Within DFT-PBE, orthorhombic IrCoCu2Al4 (Cmm2, orthorhombic) is found to have a minimum optical phonon frequency ω_min at the Γ point (imaginary modes negative) of 98.65 cm-1.
orthorhombic SiGe (Pmna, orthorhombic) was studied in PW91, where its atomic volume equals 22.1 Å³ per atom.